Simulation summary

Crystal & Space group & System & Theory & Result \\
\hline
tetragonal LiCaHf₂Sn₂(111) slab & No. 115 & - & PBE & surface energy per unit area 0.51 J/m2 \\
BaAg2As2 & I4/mmm & (001) surface & PBE & vacuum work function 2.28 eV \\
hexagonal RbCuTe & No. 194 & - & r²SCAN+rVV10 & magnetic moment 0.00 Bohr magnetons per atom \\
inverse perovskite LiSrF₃ & - & - & HSE06 & theoretical bandgap energy 9.51 eV \\